Q: What does r²SCAN+rVV10 give for TiSnPtS$_6$ (No. 8)?
A: The heat of formation is -0.86 eV/atom.

Task: estimate the DFT-LDA result for Ga$_4$N$_2$AsSb (No. 25).
Answer: heat of formation -0.12 eV/atom

Task: estimate the optB88-vdW result for Pd$_2$SiGe$_2$ (No. 160) (remark: doubtful: it includes the strain energy of another functional's geometry).
Answer: heat of formation 0.19 eV/atom

Q: What does MACE-MPA-0 (machine-learned potential) give for HgBi2O4 (C2/m)?
A: The heat of formation is -1.08 eV/atom.

Task: estimate the SevenNet-l3i5 (machine-learned potential) result for Mg4SSe2Te (C222) (C222 order).
Answer: heat of formation -1.18 eV/atom

Q: What does hybrid DFT (HSE06) give for Pb$_2$SrCaSe$_4$ (No. 10)?
A: The heat of formation is -1.40 eV/atom.

Q: What does DFT (PBEsol) give for ZrAuAl (No. 62)?
A: The heat of formation is -0.67 eV/atom.

Task: estimate the DFT (PBEsol) result for ScAuSn$_5$ (No. 123).
Answer: heat of formation -0.18 eV/atom

Task: estimate the rev-vdW-DF2 result for LaNiAl (No. 187).
Answer: heat of formation -0.42 eV/atom

Q: What does TPSS give for In$_6$NP$_4$As (No. 156) (remark: doubtful: it includes the strain energy of another functional's geometry)?
A: The heat of formation is -0.05 eV/atom.

Q: What does hybrid DFT (HSE06) give for ZnPbO3 (R32) (R32 order with 57% unlike pairs)?
A: The heat of formation is -1.03 eV/atom.

Q: What does hybrid DFT (HSE06) give for Mg$_2$AsBiO$_6$ (No. 146)?
A: The heat of formation is -1.84 eV/atom.

Q: What does SevenNet-0 (machine-learned potential) give for Cs$_2$Zn$_2$BiP (No. 187)?
A: The heat of formation is -0.27 eV/atom.

Q: What does DFT (PBEsol) give for MgZrTe$_2$ (No. 194)?
A: The heat of formation is -0.84 eV/atom.

Q: What does HSE06+D3(BJ) give for SiS$_2$ (No. 182) (remark: doubtful: it includes the strain energy of another functional's geometry)?
A: The heat of formation is -0.50 eV/atom.
In experiments on SiS2 (Ibam), the formation enthalpy is -250.6 kJ/mol (298 K).

Task: estimate the SevenNet-l3i5 (machine-learned potential) result for Co4IrNiAl6 (P4mm, #99).
Answer: heat of formation -0.70 eV/atom

Q: What does DFT-LDA give for Mn$_2$SSe$_2$ (No. 166) (remark: doubtful: it includes the strain energy of another functional's geometry)?
A: The heat of formation is -0.38 eV/atom.

Q: What does r²SCAN+D3(BJ) give for Nb2TiMoSe8 (Pmm2)?
A: The heat of formation is -0.93 eV/atom.

Task: estimate the hybrid DFT (HSE06) result for Ti2TaSe2Te4 (P3m1) (remark: doubtful: it includes the strain energy of another functional's geometry).
Answer: heat of formation -0.76 eV/atom

Q: What does DFT-LDA give for NaCl-type PuSb?
A: The heat of formation is -0.60 eV/atom.
Measurements on it find a formation enthalpy of -150 kJ/mol (298 K).

Q: What does DFT-LDA give for Pb$_2$GeCdTe$_4$ (No. 65)?
A: The heat of formation is -0.22 eV/atom.

Task: estimate the DFT (PBEsol) result for V$_2$Mn$_2$C$_3$ (No. 12).
Answer: heat of formation -0.31 eV/atom

Task: estimate the WC result for Cu$_5$Si (No. 12) (remark: doubtful: it includes the strain energy of another functional's geometry).
Answer: heat of formation -0.09 eV/atom

Task: estimate the rSCAN result for VCrB$_2$ (No. 8) (remark: doubtful: it includes the strain energy of another functional's geometry).
Answer: heat of formation -0.66 eV/atom